amorphous indium zinc oxide with an atomic In:Zn ratio of 1:3, O atom (bonded to 4 Zn; 3.92 Å from the defect) at interstitial H (charge +1; as a hydroxyl; nearest metals Zn at 2.3 Å, Zn at 2.4 Å, In at 2.6 Å, In at 2.8 Å and In at 2.9 Å) by LAK on r²SCAN geometries (remark: such values missed their lab check; a learned potential made the glass) -> ¹⁷O quadrupole coupling constant (C_Q) -2.06 MHz
amorphous In-Ga oxide (In:Ga = 1:5), O atom (bonded to 1 In and 2 Ga at 1.83 to 2.18 Å) (the lower in coupling of 2 such), defect-free, quenched sample 6 by r²SCAN with semicore states (remark: such values missed their lab check; a learned potential made the glass) -> ¹⁷O quadrupole coupling constant (C_Q) 5.16 MHz
In-Ga-Zn oxide (amorphous, 1:3:6 metal atomic ratio), O atom (bonded to 1 In, 1 Ga and 2 Zn; 2.99 Å from the defect) at an O vacancy (charge 0; the missing O was bonded to 1 Ga and 2 Zn; nearest metals Zn at 1.3 Å, Ga at 1.6 Å, Ga at 2.8 Å, Zn at 2.9 Å and Zn at 3.4 Å) by HSE06 on r²SCAN geometries (remark: such values missed their lab check; a learned potential made the glass) -> ¹⁷O quadrupole coupling constant (C_Q) 1.64 MHz
amorphous In-Zn oxide (In:Zn = 5:1), O atom (neighbours In at 2.10 Å (which has 5 O), In at 2.11 Å (6 O), In at 2.14 Å (5 O), In at 2.34 Å (6 O); 2.11 Å from the defect) at an O vacancy (charge +2; the missing O was bonded to 4 In; nearest metals In at 2.1 Å, In at 2.4 Å, In at 2.6 Å, In at 3.1 Å and In at 3.1 Å) by r²SCAN (remark: such values missed their lab check; a learned potential made the glass; the sign means little, as η is near 1) -> ¹⁷O quadrupole coupling constant (C_Q) 2.67 MHz, EFG asymmetry parameter η 0.89
amorphous indium gallium oxide with an atomic In:Ga ratio of 2:1, O atom (bonded to 4 In; 2.92 Å from the defect) at interstitial H (charge +1; as a hydroxyl; nearest metals In at 2.6 Å, In at 2.8 Å, In at 2.8 Å, Ga at 3.3 Å and In at 3.6 Å) by LAK on r²SCAN geometries (remark: such values missed their lab check; a learned potential made the glass) -> ¹⁷O quadrupole coupling constant (C_Q) 1.33 MHz
amorphous In-Ga-Zn oxide (In:Ga:Zn = 2:1:3), O atom (bonded to 1 Ga and 2 Zn; 2.94 Å from the defect) at interstitial H (charge -1; as H on metal; nearest metals Ga at 1.6 Å, Zn at 1.9 Å, Zn at 3.1 Å, In at 3.2 Å and In at 3.3 Å) by LAK on r²SCAN geometries (remark: such values missed their lab check; a learned potential made the glass; usually not the lowest form at this charge; includes a lasting rearrangement of the glass) -> ¹⁷O quadrupole coupling constant (C_Q) 3.34 MHz
amorphous gallium zinc oxide with an atomic Ga:Zn ratio of 1:2, O atom (bonded to 1 Ga and 2 Zn; 3.72 Å from the defect) at interstitial H (charge -1; as a hydroxyl; nearest metals Zn at 2.4 Å, Zn at 2.4 Å, Zn at 2.7 Å, Zn at 2.9 Å and Ga at 3.3 Å) by HSE06 on r²SCAN geometries (remark: such values missed their lab check; a learned potential made the glass; metals trap two of the electrons, and in HSE06 such forms are almost never as stable as charge +1; includes a lasting rearrangement of the glass) -> ¹⁷O quadrupole coupling constant (C_Q) 4.59 MHz
amorphous gallium zinc oxide with an atomic Ga:Zn ratio of 5:1, O atom (bonded to 3 Ga; 2.50 Å from the defect) (the lower in coupling of 2 such) at an O vacancy holding two H (charge +2; as one H on metal and a hydroxyl; the missing O was bonded to 3 Ga; nearest metals Ga at 1.8 Å, Ga at 2.0 Å, Ga at 2.2 Å, Ga at 3.1 Å and Zn at 3.6 Å) by HSE06 on r²SCAN geometries (remark: such values missed their lab check; a learned potential made the glass) -> ¹⁷O quadrupole coupling constant (C_Q) 2.23 MHz
amorphous gallium zinc oxide with an atomic Ga:Zn ratio of 2:1, O atom (bonded to 2 Ga at 1.80 to 1.82 Å), defect-free, melt-quenched sample 8 by r²SCAN with semicore states (remark: such values missed their lab check; a learned potential made the glass) -> ¹⁷O quadrupole coupling constant (C_Q) 5.05 MHz
amorphous indium gallium oxide with an atomic In:Ga ratio of 1:2, O atom (bonded to 1 In and 3 Ga; 2.91 Å from the defect) at an O vacancy holding one H (charge +1; as H on metal; the missing O was bonded to 3 In and 1 Ga; nearest metals Ga at 1.9 Å, In at 2.1 Å, In at 2.3 Å, In at 2.7 Å and In at 3.6 Å) by HSE06 on r²SCAN geometries (remark: such values missed their lab check; a learned potential made the glass; the sign means little, as η is near 1) -> ¹⁷O quadrupole coupling constant (C_Q) -4.27 MHz
amorphous form of In$_{2}$O$_{3}$, O atom (bonded to 4 In at 2.19 to 2.27 Å), defect-free, melt-quenched sample 5 by r²SCAN with semicore states (remark: such values missed their lab check; a learned potential made the glass) -> ¹⁷O quadrupole coupling constant (C_Q) 0.73 MHz
low-density amorphous structure of InGaZnO$_{4}$ at 5.53 grams per cubic centimetre, O atom (bonded to 1 In, 2 Ga and 1 Zn; 2.65 Å from the defect) at an O vacancy (charge 0; the missing O was bonded to 2 In and 2 Ga; nearest metals Ga at 1.8 Å, In at 1.9 Å, Ga at 2.4 Å, In at 2.6 Å and Ga at 3.4 Å) by HSE06 on r²SCAN geometries (remark: such values missed their lab check; a learned potential made the glass) -> ¹⁷O quadrupole coupling constant (C_Q) 2.97 MHz
In-Ga-Zn oxide (amorphous, 4:1:1 metal atomic ratio), O atom (bonded to 2 In and 1 Ga; 2.90 Å from the defect) at interstitial H (charge -1; as a hydroxyl; nearest metals Ga at 2.5 Å, Ga at 2.5 Å, In at 2.6 Å, In at 2.7 Å and In at 2.8 Å) by LAK on r²SCAN geometries (remark: such values missed their lab check; a learned potential made the glass; the structure isn't a minimum in HSE06; metals trap two of the electrons, and in HSE06 such forms are almost never as stable as charge +1) -> ¹⁷O quadrupole coupling constant (C_Q) 4.22 MHz
amorphous indium gallium oxide with an atomic In:Ga ratio of 1:1, O atom (bonded to 3 In and 1 Ga; 3.72 Å from the defect) at an O vacancy (charge +2; the missing O was bonded to 3 In and 1 Ga; nearest metals In at 2.3 Å, Ga at 2.4 Å, In at 2.6 Å, In at 2.8 Å and In at 3.8 Å) by LAK on r²SCAN geometries (remark: such values missed their lab check; a learned potential made the glass) -> ¹⁷O quadrupole coupling constant (C_Q) 3.76 MHz
amorphous Ga-Zn oxide (Ga:Zn = 1:1), O atom (bonded to 1 Ga and 2 Zn; 2.51 Å from the defect) at an O vacancy holding two H (charge 0; as two H on metals; the missing O was bonded to 2 Ga and 1 Zn; nearest metals Ga at 1.7 Å, Ga at 2.0 Å, Zn at 2.4 Å, Zn at 3.0 Å and Zn at 3.3 Å) by r²SCAN (remark: such values missed their lab check; a learned potential made the glass) -> ¹⁷O quadrupole coupling constant (C_Q) 4.99 MHz, EFG asymmetry parameter η 0.30
In-Ga-Zn oxide (amorphous, 10:1:1 metal atomic ratio), O atom (bonded to 3 In and 1 Ga; 3.28 Å from the defect) at an O vacancy (charge +2; the missing O was bonded to 4 In; nearest metals In at 2.3 Å, In at 2.5 Å, In at 2.5 Å, In at 3.1 Å and In at 3.6 Å) by HSE06 on r²SCAN geometries (remark: such values missed their lab check; a learned potential made the glass) -> ¹⁷O quadrupole coupling constant (C_Q) 3.50 MHz
amorphous In-Ga-Zn oxide (In:Ga:Zn = 3:2:1), O atom (bonded to 1 In, 1 Ga and 1 Zn; 3.33 Å from the defect) at an O vacancy holding one H (charge -1; as H on metal; the missing O was bonded to 1 In, 2 Ga and 1 Zn; nearest metals Ga at 1.8 Å, Ga at 2.2 Å, In at 2.5 Å, Ga at 3.0 Å and Zn at 3.2 Å) by HSE06 on r²SCAN geometries (remark: such values missed their lab check; a learned potential made the glass; it may ionize in a larger cell; metals trap two of the electrons, and in HSE06 such forms are almost never as stable as charge +1; includes a lasting rearrangement of the glass; the sign means little, as η is near 1) -> ¹⁷O quadrupole coupling constant (C_Q) -4.78 MHz
amorphous In-Ga-Zn oxide (In:Ga:Zn = 1:1:4), O atom (bonded to 1 In, 1 Ga and 2 Zn; 2.81 Å from the defect) at an O vacancy (charge 0; the missing O was bonded to 1 Ga and 2 Zn; nearest metals Ga at 1.5 Å, Zn at 1.7 Å, Zn at 2.2 Å, Zn at 3.1 Å and Zn at 3.2 Å) by LAK on r²SCAN geometries (remark: such values missed their lab check; a learned potential made the glass; the sign means little, as η is near 1) -> ¹⁷O quadrupole coupling constant (C_Q) -2.65 MHz
In-Ga-Zn oxide (amorphous, 1:4:1 metal atomic ratio), O atom (bonded to 1 In and 2 Ga; 3.12 Å from the defect) at an O vacancy (charge 0; the missing O was bonded to 2 Ga; nearest metals Ga at 1.7 Å, Ga at 1.7 Å, Zn at 2.7 Å, Ga at 2.9 Å and Zn at 3.1 Å) by LAK on r²SCAN geometries (remark: such values missed their lab check; a learned potential made the glass) -> ¹⁷O quadrupole coupling constant (C_Q) 5.09 MHz
amorphous indium gallium oxide with an atomic In:Ga ratio of 3:1, O atom (bonded to 2 In and 1 Ga; to 3 In and 1 Ga without the defect; 2.70 Å from the defect) at an O vacancy (charge +2; the missing O was bonded to 2 In and 1 Ga; nearest metals Ga at 2.1 Å, In at 2.5 Å, In at 2.7 Å, In at 3.1 Å and In at 3.2 Å) by HSE06 on r²SCAN geometries (remark: such values missed their lab check; a learned potential made the glass; the sign means little, as η is near 1) -> ¹⁷O quadrupole coupling constant (C_Q) 5.25 MHz
In-Ga-Zn oxide (amorphous, 3:1:1 metal atomic ratio), O atom (bonded to 3 In and 1 Ga at 2.05 to 2.32 Å), defect-free, melt-quenched sample 5 by r²SCAN with semicore states (remark: such values missed their lab check; a learned potential made the glass; the sign means little, as η is near 1) -> ¹⁷O quadrupole coupling constant (C_Q) 2.73 MHz
amorphous indium zinc oxide with an atomic In:Zn ratio of 2:1, O atom (of a hydroxyl; neighbours Zn at 2.11 Å (which has 4 O), In at 2.35 Å (6 O), In at 2.44 Å (6 O); H at 0.972 Å; 0.97 Å from the defect) at interstitial H (charge +1; as a hydroxyl; nearest metals Zn at 2.4 Å, In at 2.8 Å, In at 2.8 Å, In at 2.9 Å and In at 3.2 Å) by HSE06 on r²SCAN geometries (remark: such values missed their lab check; a learned potential made the glass) -> ¹⁷O quadrupole coupling constant (C_Q) -6.11 MHz, EFG asymmetry parameter η 0.24
amorphous In-Ga-Zn oxide (In:Ga:Zn = 1:2:1), O atom (bonded to 2 Ga and 2 Zn; 3.25 Å from the defect) at an O vacancy holding one H (charge -1; as H on metal; the missing O was bonded to 1 In, 1 Ga and 1 Zn; nearest metals Ga at 1.6 Å, Zn at 1.7 Å, In at 2.5 Å, Zn at 3.2 Å and Ga at 3.2 Å) by r²SCAN (remark: such values missed their lab check; a learned potential made the glass; metals trap two of the electrons, and in HSE06 such forms are almost never as stable as charge +1) -> ¹⁷O quadrupole coupling constant (C_Q) -2.18 MHz, EFG asymmetry parameter η 0.70
In-Ga-Zn oxide (amorphous, 5:1:6 metal atomic ratio), O atom (bonded to 1 Ga and 2 Zn; 3.09 Å from the defect) at an O vacancy (charge +2; the missing O was bonded to 3 In and 1 Ga; nearest metals In at 2.4 Å, In at 2.5 Å, Ga at 2.6 Å, In at 2.8 Å and Zn at 3.4 Å) by r²SCAN (remark: such values missed their lab check; a learned potential made the glass) -> ¹⁷O quadrupole coupling constant (C_Q) 5.34 MHz, EFG asymmetry parameter η 0.47
amorphous indium zinc oxide with an atomic In:Zn ratio of 1:2, O atom (bonded to 4 Zn; 3.07 Å from the defect) at interstitial H (charge -1; as a hydroxyl; nearest metals Zn at 2.4 Å, Zn at 2.4 Å, In at 2.6 Å, In at 2.7 Å and Zn at 2.7 Å) by LAK on r²SCAN geometries (remark: such values missed their lab check; a learned potential made the glass; it may ionize in a larger cell; metals trap two of the electrons, and in HSE06 such forms are almost never as stable as charge +1; includes a lasting rearrangement of the glass) -> ¹⁷O quadrupole coupling constant (C_Q) -1.58 MHz
amorphous In-Ga-Zn oxide (In:Ga:Zn = 2:3:1), O atom (bonded to 1 In, 1 Ga and 2 Zn at 1.88 to 2.11 Å), defect-free, quenched sample 7 by r²SCAN with semicore states (remark: such values missed their lab check; a learned potential made the glass) -> ¹⁷O quadrupole coupling constant (C_Q) -1.37 MHz
amorphous Ga-Zn oxide (Ga:Zn = 1:5), O atom (bonded to 1 Ga and 3 Zn; 3.33 Å from the defect) at interstitial H (charge +1; as a hydroxyl; nearest metals Ga at 2.5 Å, Zn at 2.6 Å, Zn at 2.9 Å, Zn at 2.9 Å and Zn at 3.0 Å) by LAK on r²SCAN geometries (remark: such values missed their lab check; a learned potential made the glass) -> ¹⁷O quadrupole coupling constant (C_Q) 2.49 MHz